Simulation summary

[the Boltzmann equation for a metal (on r2SCAN's electron-phonon coupling, with PBEsol's spin-orbit correction)] tetragonal RbZn2Sb2 [I4/mmm], spin-orbit: if heavy: resistivity due to phonon scattering at 300 K, calculated with the r2SCAN functional and any correction for spin-orbit interaction = 34.32 μΩ-cm, phonon-limited electrical resistivity at 300 K in the lowest-resistivity direction = 22.93 μΩ-cm, ρ_max/ρ_min over crystal directions = 209.90, r2SCAN electron mean free path at 300 K, including any spin-orbit correction = 8.3 nm, τ_Drude (300 K, r2SCAN, SOC-corrected where applicable) = 9.4 fs, ρ(300 K) for 8 nm × 8 nm wire (r2SCAN, SOC-corrected where applicable) = 31.3 μΩ-cm
[the Boltzmann equation for a metal (on r2SCAN's electron-phonon coupling, with PBEsol's spin-orbit correction)] orthorhombic Hf3InN [Cmcm], spin-orbit: if heavy: resistivity due to phonon scattering at 300 K, calculated with the r2SCAN functional and any correction for spin-orbit interaction = 31.97 μΩ-cm, phonon-limited electrical resistivity at 300 K in the lowest-resistivity direction = 16.53 μΩ-cm, ρ_max/ρ_min over crystal directions = 5.09, r2SCAN electron mean free path at 300 K, including any spin-orbit correction = 5.6 nm, τ_Drude (300 K, r2SCAN, SOC-corrected where applicable) = 11.3 fs, ρ(300 K) for 8 nm × 8 nm wire (r2SCAN, SOC-corrected where applicable) = 23.5 μΩ-cm
[the Boltzmann equation for a metal (on r2SCAN's electron-phonon coupling, with PBEsol's spin-orbit correction)] Ca3TlN [Pm-3m], spin-orbit: if heavy: resistivity due to phonon scattering at 300 K, calculated with the r2SCAN functional and any correction for spin-orbit interaction = 47.96 μΩ-cm, minimum over directions of the phonon-limited resistivity ρ at 300 K (r2SCAN, with SOC correction if any) = 47.96 μΩ-cm, resistivity anisotropy ρ_max/ρ_min (r2SCAN, with any spin-orbit correction) = 1.00, r2SCAN electron mean free path at 300 K, including any spin-orbit correction = 4.9 nm, Drude transport lifetime τtr at T = 300 K = 11.3 fs, ρ(300 K) for 8 nm × 8 nm wire (r2SCAN, SOC-corrected where applicable) = 60.9 μΩ-cm
[the Boltzmann equation for a metal (on r2SCAN's electron-phonon coupling, with PBEsol's spin-orbit correction)] tetragonal Zr2SnGeTe2 [P4/nmm], spin-orbit: if heavy: resistivity due to phonon scattering at 300 K, calculated with the r2SCAN functional and any correction for spin-orbit interaction = 47.50 μΩ-cm, phonon-limited electrical resistivity at 300 K in the lowest-resistivity direction = 33.04 μΩ-cm, ρ_max/ρ_min over crystal directions = 11.51, r2SCAN electron mean free path at 300 K, including any spin-orbit correction = 12.2 nm, τ_Drude (300 K, r2SCAN, SOC-corrected where applicable) = 23.5 fs, ρ(300 K) for 8 nm × 8 nm wire (r2SCAN, SOC-corrected where applicable) = 84.0 μΩ-cm
[the Boltzmann equation for a metal (on r2SCAN's electron-phonon coupling, with PBEsol's spin-orbit correction)] trigonal Y4Te2Se3 [P-3m1], spin-orbit: if heavy: resistivity due to phonon scattering at 300 K, calculated with the r2SCAN functional and any correction for spin-orbit interaction = 181.57 μΩ-cm, phonon-limited electrical resistivity at 300 K in the lowest-resistivity direction = 122.70 μΩ-cm, ρ_max/ρ_min over crystal directions = 36.50, r2SCAN electron mean free path at 300 K, including any spin-orbit correction = 3.3 nm, τ_Drude (300 K, r2SCAN, SOC-corrected where applicable) = 5.7 fs, ρ(300 K) for 8 nm × 8 nm wire (r2SCAN, SOC-corrected where applicable) = 151.8 μΩ-cm
[phonons alone in r2SCAN, at 300 K] MoP [P-6m2], spin-orbit: if heavy: resistivity due to phonon scattering at 300 K, calculated with the r2SCAN functional and any correction for spin-orbit interaction = 11.12 μΩ-cm, electron mean free path at 300 K = 10.7 nm
[phonons alone in r2SCAN, at 300 K] CaCu5-type YCu5, spin-orbit: if heavy: resistivity due to phonon scattering at 300 K, calculated with the r2SCAN functional and any correction for spin-orbit interaction = 8.59 μΩ-cm, r2SCAN electron mean free path at 300 K, including any spin-orbit correction = 11.7 nm
[phonons alone in r2SCAN, at 300 K] rhombohedral SrAgAl4Si2 [R-3m], spin-orbit: if heavy: resistivity due to phonon scattering at 300 K, calculated with the r2SCAN functional and any correction for spin-orbit interaction = 24.16 μΩ-cm, r2SCAN electron mean free path at 300 K, including any spin-orbit correction = 15.3 nm
[phonons alone in r2SCAN, at 300 K] SrCaScN2 [P3m1], spin-orbit: if heavy: resistivity due to phonon scattering at 300 K, calculated with the r2SCAN functional and any correction for spin-orbit interaction = 6.73 μΩ-cm, r2SCAN electron mean free path at 300 K, including any spin-orbit correction = 68.6 nm
[the Boltzmann equation for a metal (on r2SCAN's electron-phonon coupling, with PBEsol's spin-orbit correction)] AlB2-type ThAl2, spin-orbit: if heavy: resistivity due to phonon scattering at 300 K, calculated with the r2SCAN functional and any correction for spin-orbit interaction = 24.87 μΩ-cm, minimum over directions of the phonon-limited resistivity ρ at 300 K (r2SCAN, with SOC correction if any) = 21.99 μΩ-cm, resistivity anisotropy ρ_max/ρ_min (r2SCAN, with any spin-orbit correction) = 1.53, r2SCAN electron mean free path at 300 K, including any spin-orbit correction = 31.9 nm, τ_Drude (300 K, r2SCAN, SOC-corrected where applicable) = 60.7 fs, ρ(300 K) for 8 nm × 8 nm wire (r2SCAN, SOC-corrected where applicable) = 91.3 μΩ-cm
[phonons alone in r2SCAN, at 300 K] rhombohedral Sc2Ga5O10 [R-3m], spin-orbit: if heavy: resistivity due to phonon scattering at 300 K, calculated with the r2SCAN functional and any correction for spin-orbit interaction = 55.09 μΩ-cm, r2SCAN electron mean free path at 300 K, including any spin-orbit correction = 11.8 nm
[phonons alone in r2SCAN, at 300 K] tetragonal Mg4RhCu [I422], spin-orbit: if heavy: resistivity due to phonon scattering at 300 K, calculated with the r2SCAN functional and any correction for spin-orbit interaction = 15.35 μΩ-cm, r2SCAN electron mean free path at 300 K, including any spin-orbit correction = 20.0 nm